{"formula": "N6Nb5", "sg": "P63/mcm", "xc": "r2SCAN+rVV10//rev-vdW-DF2", "remark": "not checked against measurements", "enthalpy of formation at 298 K from solid Nb and N2 gas at 1 bar (harmonic approximation) [eV per atom]": -1.352}
{"formula": "P3Ru", "sg": "P-1", "xc": "r2SCAN+rVV10//rev-vdW-DF2", "remark": "not checked against measurements", "formation enthalpy at 298 K including harmonic vibrational contributions, with solid Ru and black phosphorus as reference states [eV per atom]": -0.611}
{"formula": "Co3C", "sg": "Pnma", "xc": "r2SCAN+rVV10//rev-vdW-DF2", "remark": "not checked against measurements", "heat of formation at 298 K from harmonic phonons [eV per atom]": 0.176}
{"formula": "2H AlCu3 martensite", "xc": "rev-vdW-DF2", "heat of formation at 298 K from harmonic phonons [eV per atom]": -0.189}
{"formula": "Al2Zr3", "sg": "P42/mnm", "xc": "RPBE//rev-vdW-DF2", "heat of formation at 298 K from harmonic phonons [eV per atom]": -0.401}
{"formula": "RhH", "sg": "Fm-3m", "xc": "optB88-vdW//rev-vdW-DF2", "remark": "not checked against measurements", "enthalpy of formation at 298 K from solid Rh and H2 gas at 1 bar (harmonic approximation) [eV per atom]": 0.076}
{"formula": "Al3Zr5", "sg": "I4/mcm", "xc": "rev-vdW-DF2", "heat of formation at 298 K from harmonic phonons [eV per atom]": -0.374}
{"formula": "rock-salt vanadium(III) nitride", "sg": "Fm-3m", "xc": "RPBE//rev-vdW-DF2", "remark": "not checked against measurements; has imaginary modes", "enthalpy of formation at 298 K from solid V and N2 gas at 1 bar (harmonic approximation) [eV per atom]": -0.788}